First-principles data

GGA-PBE predicts that copper manganese oxide (Cu2Mn5O12) (P-1) has a max. atomic moment of 2.37 Bohr magnetons, a Js of 0.17 T and a magnetic energy difference ΔE = E_other − EFM (lowest-energy other order) of -9 meV per magnetic atom. r²SCAN predicts that magnesium chromium vanadium oxide (MgCrV2O6) (R3) has a max. atomic moment of 2.31 Bohr magnetons, a Js of 0.00 T, a modulus of the electron spin polarization P(EF) of 100 % and a magnetic energy difference ΔE = E_other − EFM (lowest-energy other order) of -17 meV per magnetic atom. r2SCAN+rVV10 predicts that cesium nickel iron oxide (Cs2NiFeO4) (Cm) has a max. atomic moment of 3.33 Bohr magnetons, a Js of 0.16 T and a magnetic energy difference ΔE = E_other − EFM (lowest-energy other order) of -528 meV per magnetic atom. r²SCAN gives Eu2ON (P4/mmm) a max. atomic moment of 6.47 Bohr magnetons, a Js of 2.36 T, a modulus of the electron spin polarization P(EF) of 100 % and a magnetic energy difference ΔE = E_other − EFM (lowest-energy other order) of 39 meV per magnetic atom. r2SCAN+U predicts that Ni2Fe3F10 (C2/m) has a max. atomic moment of 3.45 Bohr magnetons, a Js of 0.00 T and a magnetic energy difference ΔE = E_other − EFM (lowest-energy other order) of -16 meV per magnetic atom. r2SCAN+U+rVV10 predicts that VO (Amm2) has a max. atomic moment of 2.13 Bohr magnetons, a Js of 0.00 T and a magnetic energy difference ΔE = E_other − EFM (lowest-energy other order) of -470 meV per magnetic atom. r²SCAN predicts that Al3Na4Si3O13 (C2) (remark: the magnetic order is undecided) has a max. atomic moment of 0.88 Bohr magnetons and a Js of 0.04 T. r2SCAN+U gives CsCrF4 (C2/c) a max. atomic moment of 2.34 Bohr magnetons, a Js of 0.30 T and a magnetic energy difference ΔE = E_other − EFM (lowest-energy other order) of 0.0 meV per magnetic atom. r²SCAN gives LiBi2OsO6 (R3) a max. atomic moment of 1.30 Bohr magnetons, a Js of 0.00 T and a magnetic energy difference ΔE = E_other − EFM (lowest-energy other order) of -49 meV per magnetic atom. r²SCAN gives intermetallic ZrFeCo (Imma) a max. atomic moment of 2.56 Bohr magnetons, a Js of 0.75 T and a modulus of the electron spin polarization P(EF) of 14 %. r2SCAN+U predicts that ZrFeSbO6 (P312) has a max. atomic moment of 4.02 Bohr magnetons, a Js of 0.00 T and a magnetic energy difference ΔE = E_other − EFM (lowest-energy other order) of -3 meV per magnetic atom. GGA-PBE predicts that europium gadolinium sulfide (EuGd2S4) (I-42d) has a max. atomic moment of 6.83 Bohr magnetons, a Js of 0.53 T and a magnetic energy difference ΔE = E_other − EFM (lowest-energy other order) of -30 meV per magnetic atom. r2SCAN+rVV10 gives yttrium titanium chloride (YTi6Cl16) (P-3m1) (remark: the magnetic order is undecided) a max. atomic moment of 0.73 Bohr magnetons, a Js of 0.02 T, a modulus of the electron spin polarization P(EF) of 100 % and a magnetic energy difference ΔE = E_other − EFM (lowest-energy other order) of -11 meV per magnetic atom. r²SCAN gives Fe3CoAs2 (P-4m2) a max. atomic moment of 3.05 Bohr magnetons, a Js of 0.00 T, a modulus of the electron spin polarization P(EF) of 0.0 % and a magnetic energy difference ΔE = E_other − EFM (lowest-energy other order) of -11 meV per magnetic atom. r²SCAN gives intermetallic Fe4CoRhPd2 (I4/mmm) a max. atomic moment of 3.29 Bohr magnetons, a Js of 1.79 T, a modulus of the electron spin polarization P(EF) of 73 % and a magnetic energy difference ΔE = E_other − EFM (lowest-energy other order) of 104 meV per magnetic atom. r2SCAN+rVV10 gives CrSrSiS4 (I-4) a max. atomic moment of 3.32 Bohr magnetons, a Js of 0.00 T and a magnetic energy difference ΔE = E_other − EFM (lowest-energy other order) of -3 meV per magnetic atom.